Computed values

Calculations on perovskite PbTiO3 ((110) film at +2% biaxial strain, space group P1) with LDA (remark: not checked against measurements; one mode may be slightly unstable) yield a strain energy with respect to the stress-free structure of 59.7 meV per formula unit and a mean of the two in-plane principal stresses (tension taken as positive) of 5.3 GPa.